Calculated properties

According to LAK on r²SCAN geometries, a Ga atom (bonded to 4 O; 3.36 Å from the defect) at interstitial H (charge -1; as a hydroxyl; nearest metals Zn at 2.3 Å, Zn at 2.4 Å, Ga at 3.0 Å, In at 3.0 Å and Zn at 3.0 Å) in low-density amorphous structure of InGaZnO₄ at 5.53 grams per cubic centimetre (remark: such values missed their lab check; a learned potential made the glass; metals trap two of the electrons, and in HSE06 such forms are almost never as stable as charge +1; includes a lasting rearrangement of the glass) has a quadrupole interaction constant C_Q of the ⁷¹Ga nucleus of 13.9 MHz.